Simulation summary

a-InGaZnO₄ model prepared by cooling at 270 K/ps, Ga atom (bonded to 4 O at 1.78 to 1.89 Å), defect-free, quenched sample 1 by r²SCAN (remark: such values missed their lab check; a learned potential made the glass) → C_Q(⁷¹Ga) -19.3 MHz, quadrupolar asymmetry 0.66